Simulation summary

Calculations on ordered Si0.5Sn0.5 (P63mc) with r2SCAN yield a cell parameter a of 4.239 Å, a c lattice constant of 6.993 Å, a crystallographic density Dx of 4.480 g/cm^3, a mean nearest-neighbour distance of 2.601 Å and a shortest distance between non-H atoms of 2.601 Å. With PBE, we obtain for Ca3CTe (Pm-3m) a cell parameter a of 5.023 Å. With r2SCAN, we obtain for rock-salt CaSe (Fm-3m) a cell parameter a of 5.943 Å. When CaSe (Fm-3m) is measured, a = 5.924 Å (rock salt). Calculations on Cd2Zn2S3Se (P3m1) with PBEsol yield a cell parameter a of 3.972 Å and a c lattice constant of 13.22 Å. With PBEsol, we obtain for GaAl6PAs6 (P1) a cell parameter a of 3.996 Å, a unit cell dimension b of 6.917 Å and a c lattice constant of 11.97 Å. Calculations on ordered Ca3AsCl1.5Br1.5 (P-4m2) with PBEsol yield a cell parameter a of 5.781 Å and a c lattice constant of 11.54 Å. With r2SCAN, we obtain for Nb incorporated on the Hf sublattice in ordered Hf0.25Ti0.25Zr0.5O2 (I-42m) (1 out of 5) a cell parameter a of 5.033 Å, a c lattice constant of 10.40 Å, a mean distance between the dopant and its 8 nearest neighbours of 2.173 Å and a change in cell volume per atom of -0.304 %. Calculations on the Zn-Fe compound ZnFe15 (Pm-3m) with r2SCAN yield a cell parameter a of 5.736 Å.